Computed values

* WNi2 [Immm], on the lattice of WPt2: SevenNet-0 (machine-learned potential) lowest Γ-point phonon frequency excluding acoustic modes (imaginary reported as negative) 36.97 cm-1
* Ba2 F1 O3 Sc1 [P4/nmm]: DFT-r2SCAN lowest Γ-point phonon frequency excluding acoustic modes (imaginary reported as negative) 45.17 cm-1, mean electronic dielectric constant ε∞ 3.620, long-wavelength index of refraction (isotropic average) 1.903, signed birefringence (nε − nω) -0.050
* Nb10CrRe [I4/mmm]: DFT-PBEsol lowest Γ-point phonon frequency excluding acoustic modes (imaginary reported as negative) 71.58 cm-1
* C2 Nb1 Si1 [P63mc]: DFT-PBEsol lowest Γ-point phonon frequency excluding acoustic modes (imaginary reported as negative) 67.42 cm-1, phonon-limited basal-plane resistivity at 300 K 51.51 μΩ cm, phonon-limited resistivity along the c axis at 300 K 31.81 μΩ cm, λe-ph 0.728, electron MFP at 300 K 3.218 nm